Q: What does r2SCAN+rVV10 give for GeAsS3 in C2/m?
A: The average volume per atom is 22.8 Å³ per atom.

Q: What does MACE-MPA-0 (machine-learned potential) give for As₄BGaIn₂ in I-42m?
A: The incompressibility is 63 GPa.